Calculated properties

With rev-vdW-DF2//r2SCAN+rVV10, we obtain for the reaction Ru(EtCp)2 → C14H17Ru* + H* (by C-H scission; Ru(EtCp)2 = bis(ethylcyclopentadienyl)ruthenium) at a full inhibitor layer of (dimethylamino)trimethylsilane (bound by SiMe3(NMe2) → SiC5H14N* + ½ H2; 1.9 per nm²) on clean Cu(110) (supercell area of 1.08 nm²) (remark: not checked against measurements) a transition-state energy relative to the separated reactants of 1.33 eV, a reaction barrier from the adsorbed state of 2.02 eV, a transition-state energy difference between the inhibited and uninhibited surfaces (inhibited − uninhibited, each at its best site) of 1.27 eV and an E(adsorbed products) − E(separated reactants) of 0.46 eV. Calculations on tricarbonyl(trimethylenemethane)ruthenium adsorbed on a full inhibitor layer of pinacolborane (bound by HBpin → HBpin*; 2.2 per nm²) on bare (100) face of TiN (surface cell area 1.78 nm², p = 10 Pa) with transition-state theory on r2SCAN+rVV10 (remark: not checked against measurements; with estimated vibrations) yield a common logarithm of the fraction of sites occupied by the intact molecule at equilibrium at 250 °C, disregarding reactions of -10.5. With transition-state theory on r2SCAN+rVV10, we obtain for the reaction MoO2Cl2 → MoO2Cl* + Cl* at a full inhibitor layer of (dimethylamino)trimethylsilane (bound by SiMe3(NMe2) + H* → SiC3H9* + C2H7N; 3.1 per nm²) on hydroxylated monoclinic HfO2(-111), with 2.3 terminal OH and 2.3 bridging OH per nm² (1.31 nm² cell, gas at 10 Pa) (remark: not checked against measurements; from a constrained structure, not a true saddle; in the adsorbed product the ligand only bridges to the surface; the product can fall back, so it assumes a further step that takes 1 s; the top may be a constrained point on the way into the layer; the top of the way in, as none of the reaction's own was located; with estimated vibrations) a log10 of the net rate per site in s⁻¹ at 250 °C, for this reaction in the absence of competing ones of -6.6, a log10 of the net rate per site in s⁻¹ at 400 °C, for this reaction in the absence of competing ones of -8.1 and a log10 of the net rate per site in s⁻¹ at 550 °C, for this reaction in the absence of competing ones of -9.0. Calculations on the reaction Mo(PhEt)2 → Mo(PhEt)* + PhEt (Mo(PhEt)2 = bis(ethylbenzene)molybdenum) on (101) face of α-cristobalite (SiO2) bearing 4.9 silicon–hydrogen bonds per square nanometer (surface cell area 1.63 nm², p = 10 Pa) with transition-state theory on rev-vdW-DF2//r2SCAN+rVV10 (remark: this method missed its lab check on sticking probabilities; a lower path may exist; from a constrained structure, not a true saddle; with estimated vibrations) yield a log10 of the net rate per site in s⁻¹ at 150 °C, for this reaction in the absence of competing ones of -25.6, a log10 of the net rate per site in s⁻¹ at 250 °C, for this reaction in the absence of competing ones of -20.7, a log10 of the net rate per site in s⁻¹ at 350 °C, for this reaction in the absence of competing ones of -17.4 and a log10 of the net rate per site in s⁻¹ at 450 °C, for this reaction in the absence of competing ones of -15.0. Calculations on the reaction Hf(OiPr)4 → Hf(OiPr)3* + OiPr* (Hf(OiPr)4 = tetraisopropoxohafnium) at a full inhibitor layer of aniline (bound by aniline → C6H6N* + ½ H2; 2.7 per nm²), less one molecule per cell, on bare W(110) (1.48 nm² cell) with optB88-vdW//r2SCAN+rVV10 (remark: not checked against measurements) yield an E(adsorbed products) − E(separated reactants) of -1.30 eV. Calculations on the reaction Ru(tmm)(CO)3 → Ru(tmm)(CO)3* (between the inhibitors; Ru(tmm)(CO)3 = tricarbonyl(trimethylenemethane)ruthenium) at a full inhibitor layer of acetone (bound by acetone → C3H5O* + ½ H2; 4.4 per nm²), less one molecule per cell, on clean Ru(0001) (supercell area of 1.57 nm²) with optB88-vdW//r2SCAN+rVV10 (remark: not checked against measurements; a lower path may exist; the inhibitors move aside, over an unknown barrier; the top may be a constrained point on the way into the layer) yield a transition-state energy relative to the separated reactants of -0.14 eV and a reaction barrier from the adsorbed state of 0.82 eV.